Calculated properties

[PBEsol] Ta grain-boundary diffusion in fcc Cu along the Σ5 (210)[001] symmetric tilt boundary (remark: the same calculation in r2SCAN missed its lab check): barrier to tantalum migration by an interstitial or interstitialcy mechanism along [001] = 1.70 eV, barrier to tantalum migration by an interstitial or interstitialcy mechanism along [1-20] = 1.70 eV